GGA-PBEsol run on Y2Cr2CSi2 (C2/m) finished: Debye temperature from elastic wave velocities = 526.6 K
PET-MAD-S 1.6 (machine-learned potential) run on InGa2As2Sb (Imm2) finished: Debye temperature from elastic wave velocities = 263.8 K
r²SCAN run on CaPtAuAl2 (Fmm2) finished: Debye temperature from elastic wave velocities = 226.5 K
PET-OMat-S (machine-learned potential) run on Sr2MgP2 (Cmc2_1) finished: Debye temperature from elastic wave velocities = 324.7 K
EAM (force field) run on Fe4Co6NiPd5 (P-1) finished: Debye temperature from elastic wave velocities = 316.7 K
MACE-MPA-0 (machine-learned potential) run on LaPtNi2Pd2 (Cmmm) finished: Debye temperature from elastic wave velocities = 295.9 K
MACE-MPA-0 (machine-learned potential) run on InGa3Al2P6 (C2) finished: Debye temperature from elastic wave velocities = 403.8 K
GGA-PBEsol run on Hf3Pt2PdZnIn2 (Amm2) finished: Debye temperature from elastic wave velocities = 290.6 K
GGA-PBEsol run on YAgOSe (R-3m) finished: Debye temperature from elastic wave velocities = 316.0 K
GGA-PBEsol run on Pb4SnSeTe4 (R-3m) finished: Debye temperature from elastic wave velocities = 196.6 K
GGA-PBEsol run on ZrSi2 (zirconium disilicide) (P2_1/m) finished: Debye temperature from elastic wave velocities = 586.6 K [lab value: ZrSi2 (Cmcm): Debye temperature = 678 K]
rev-vdW-DF2 run on CdVO3 (P-1) finished: Debye temperature from elastic wave velocities = 246.9 K
GGA-PBEsol run on SrAu3Sn2 (C2/m) finished: Debye temperature from elastic wave velocities = 153.9 K
r²SCAN run on TaNbW2Mo4 (P2/m) finished: Debye temperature from elastic wave velocities = 392.7 K
GGA-PBEsol run on Ca3Ga2Ge4 (C2/m) finished: Debye temperature from elastic wave velocities = 300.3 K
r²SCAN run on Cu3NiV4O14 (P1) finished: Debye temperature from elastic wave velocities = 404.1 K